| formula | symmetry | system | method | result |
|---|---|---|---|---|
| K4Sn2Ge2As2SbP | Cm | 1 + 1 superlattice | r²SCAN | Sn–neighbour distance averaged over the 3 closest atoms 2.726 angstrom; Ge–neighbour distance averaged over the 3 closest atoms 2.620 angstrom |
| ordered SnS0.25Se0.75 | #6 | - | r²SCAN+rVV10 | Sn–neighbour distance averaged over the 3 closest atoms 2.737 angstrom |
| O2PbSn | #6 | superlattice with 3/3 periodicity | r²SCAN+rVV10 | Sn–neighbour distance averaged over the 3 closest atoms 2.150 angstrom; Pb–neighbour distance averaged over the 3 closest atoms 2.297 angstrom |